Calculated properties

[DFT (r2SCAN)] B1 Ti1 W1 (Cmcm, orthorhombic): calculated density = 10.95 g/cm3, signed distance to the hull of all other phases (positive above) = 7 meV atom⁻¹, cohesive energy = 6.89 eV atom⁻¹, density of states at the Fermi level = 0.45 per eV per atom
[DFT (r2SCAN)] Ca1 N3 Re1 (C2/c, monoclinic): calculated density = 5.75 g/cm3, signed distance to the hull of all other phases (positive above) = -44 meV atom⁻¹, cohesive energy = 5.46 eV atom⁻¹
[DFT (r2SCAN)] Ge1 Mo1 Si1 (P4/nmm, tetragonal): calculated density = 7.26 g/cm3, signed distance to the hull of all other phases (positive above) = -6 meV atom⁻¹, cohesive energy = 5.04 eV atom⁻¹, density of states at the Fermi level = 0.12 per eV per atom
[r2SCAN+rVV10] Ba2Al (C2/m): calculated density = 3.56 g/cm3, signed distance to the hull of all other phases (positive above) = 41 meV atom⁻¹, cohesive energy = 2.87 eV atom⁻¹, density of states at the Fermi level = 0.916 per eV per atom
[DFT (r2SCAN)] Mn5Ga3 (Cmmm): calculated density = 7.10 g/cm3, signed distance to the hull of all other phases (positive above) = 25 meV atom⁻¹, cohesive energy = 3.26 eV atom⁻¹, density of states at the Fermi level = 0.58 per eV per atom
[DFT (r2SCAN)] Al1 N1 Zr3 (Cmcm, orthorhombic): calculated density = 5.97 g/cm3, signed distance to the hull of all other phases (positive above) = -44 meV atom⁻¹, cohesive energy = 6.18 eV atom⁻¹, density of states at the Fermi level = 0.51 per eV per atom
[vdW-DF-cx] TbAl2Si2 (P-3m1): calculated density = 4.50 g/cm3, signed distance to the hull of all other phases (positive above) = 13 meV atom⁻¹, density of states at the Fermi level = 0.33 per eV per atom
[DFT (r2SCAN)] CaNiIn3 (Pnma): calculated density = 6.63 g/cm3, signed distance to the hull of all other phases (positive above) = 51 meV atom⁻¹, cohesive energy = 3.18 eV atom⁻¹, density of states at the Fermi level = 0.33 per eV per atom
[r2SCAN+rVV10] InAs2Te (P4/mmm): calculated density = 6.66 g/cm3, signed distance to the hull of all other phases (positive above) = 238 meV atom⁻¹, cohesive energy = 2.81 eV atom⁻¹, density of states at the Fermi level = 0.40 per eV per atom
[r2SCAN+U] TlCrAsO6 (C2): calculated density = 7.08 g/cm3, signed distance to the hull of all other phases (positive above) = 15 meV atom⁻¹
[DFT (r2SCAN)] Be3 Mo1 (R-3m, rhombohedral): calculated density = 5.30 g/cm3, signed distance to the hull of all other phases (positive above) = 11 meV atom⁻¹, cohesive energy = 4.51 eV atom⁻¹, density of states at the Fermi level = 0.19 per eV per atom
[DFT (r2SCAN)] Hf2 In1 Nb1 (P4/mmm, tetragonal): calculated density = 11.22 g/cm3, signed distance to the hull of all other phases (positive above) = -5 meV atom⁻¹, cohesive energy = 5.57 eV atom⁻¹, density of states at the Fermi level = 0.83 per eV per atom
[DFT (r2SCAN)] Ag5 B3 (I4/mcm, tetragonal): calculated density = 8.96 g/cm3, signed distance to the hull of all other phases (positive above) = 656 meV atom⁻¹, cohesive energy = 3.46 eV atom⁻¹, density of states at the Fermi level = 0.17 per eV per atom
[DFT (r2SCAN)] O5 Ra2 Y2 (Pbam, orthorhombic): calculated density = 7.03 g/cm3, signed distance to the hull of all other phases (positive above) = 32 meV atom⁻¹, cohesive energy = 6.09 eV atom⁻¹
[DFT (r2SCAN)] Cu4 Nb5 Si4 (I4/m, tetragonal): calculated density = 7.42 g/cm3, signed distance to the hull of all other phases (positive above) = -14 meV atom⁻¹, cohesive energy = 5.64 eV atom⁻¹, density of states at the Fermi level = 0.28 per eV per atom
[r2SCAN+U] Ca3 O7 V2 (Cmc2_1, orthorhombic): calculated density = 4.00 g/cm3
[DFT (r2SCAN)] VAl (Cmmm): calculated density = 4.45 g/cm3, cohesive energy = 4.44 eV atom⁻¹, density of states at the Fermi level = 0.37 per eV per atom
[DFT (r2SCAN)] MnP-type IrSi (Pnma, orthorhombic): calculated density = 12.95 g/cm3, signed distance to the hull of all other phases (positive above) = -28 meV atom⁻¹, cohesive energy = 6.63 eV atom⁻¹, density of states at the Fermi level = 0.35 per eV per atom [observed: density = 13.1 g/cm³]
[DFT (r2SCAN)] Co1 Sc2 Zr1 (Cmcm, orthorhombic): calculated density = 4.95 g/cm3, signed distance to the hull of all other phases (positive above) = 52 meV atom⁻¹, cohesive energy = 4.74 eV atom⁻¹, density of states at the Fermi level = 0.81 per eV per atom
[DFT (r2SCAN)] La3 P4 Rh4 (Immm, orthorhombic): calculated density = 7.72 g/cm3, signed distance to the hull of all other phases (positive above) = 16 meV atom⁻¹, cohesive energy = 5.62 eV atom⁻¹, density of states at the Fermi level = 0.38 per eV per atom
[DFT (r2SCAN)] Ca4 Hf1 N4 (P-1, triclinic): calculated density = 4.34 g/cm3, signed distance to the hull of all other phases (positive above) = -16 meV atom⁻¹, cohesive energy = 5.11 eV atom⁻¹
[DFT (r2SCAN)] Al1 F6 Li1 Rb2 (Fm-3m, cubic): calculated density = 4.02 g/cm3, signed distance to the hull of all other phases (positive above) = 20 meV atom⁻¹, cohesive energy = 4.64 eV atom⁻¹
[r2SCAN+rVV10] Fe2 Si1 (P-3m1, trigonal): calculated density = 7.38 g/cm3, signed distance to the hull of all other phases (positive above) = 20 meV atom⁻¹, cohesive energy = 5.12 eV atom⁻¹, density of states at the Fermi level = 0.26 per eV per atom [observed: Fe2 Si1 (phase not stated): density = 7 g/cm³]
[r2SCAN+rVV10] In2 Mg3 Se6 (R-3m, rhombohedral): calculated density = 4.77 g/cm3, signed distance to the hull of all other phases (positive above) = 14 meV atom⁻¹, cohesive energy = 3.56 eV atom⁻¹
[DFT (r2SCAN)] Ge2 In2 O7 (Fd-3m, cubic): calculated density = 6.98 g/cm3, signed distance to the hull of all other phases (positive above) = -8 meV atom⁻¹, cohesive energy = 4.76 eV atom⁻¹
[DFT (r2SCAN)] HfAu2 (I4/mmm): calculated density = 17.27 g/cm3, signed distance to the hull of all other phases (positive above) = -40 meV atom⁻¹, cohesive energy = 5.00 eV atom⁻¹, density of states at the Fermi level = 0.37 per eV per atom
[DFT (r2SCAN)] In3 Ir2 Li3 (R3m, rhombohedral): calculated density = 9.52 g/cm3, signed distance to the hull of all other phases (positive above) = -4 meV atom⁻¹, density of states at the Fermi level = 0.35 per eV per atom
[r2SCAN+U+rVV10] Ba2CuO2I (P21/m): calculated density = 4.94 g/cm3, signed distance to the hull of all other phases (positive above) = -5 meV atom⁻¹
[DFT (r2SCAN)] Nb1 O6 Ti2 (P-31m, trigonal): calculated density = 4.93 g/cm3, signed distance to the hull of all other phases (positive above) = 52 meV atom⁻¹, cohesive energy = 6.75 eV atom⁻¹, density of states at the Fermi level = 0.53 per eV per atom
[DFT (r2SCAN)] Cu1 Ir2 Si3 Sr2 (Amm2, orthorhombic): calculated density = 7.48 g/cm3, signed distance to the hull of all other phases (positive above) = 229 meV atom⁻¹, cohesive energy = 4.99 eV atom⁻¹, density of states at the Fermi level = 0.40 per eV per atom
[DFT (r2SCAN)] Co1 Fe2 Ga1 (F-43m, cubic): calculated density = 8.51 g/cm3, signed distance to the hull of all other phases (positive above) = 70 meV atom⁻¹, cohesive energy = 4.33 eV atom⁻¹, density of states at the Fermi level = 0.69 per eV per atom
[DFT (r2SCAN)] Cu5 Ni5 Y2 (Pmmm, orthorhombic): calculated density = 7.93 g/cm3, signed distance to the hull of all other phases (positive above) = 1 meV atom⁻¹, cohesive energy = 4.50 eV atom⁻¹, density of states at the Fermi level = 0.56 per eV per atom